Calculated properties

Crystal, Space group, Case, Theory, Remark, Result
rocksalt magnesium oxide, -, "As-for-Mg substitution, q = +3", r²SCAN, -, on-site force constant of As (in any direction) 35.9 eV/Å²
ZnInGaO4, R3m, "As on Ga's site, ordered model, neutral", r²SCAN, "rough, as an atom is too loosely held to be harmonic", on-site force constant of As (softest direction) 11.8 eV/Å²; on-site force constant of As (intermediate direction) 14.5 eV/Å²; on-site force constant of As (stiffest direction) 17.1 eV/Å²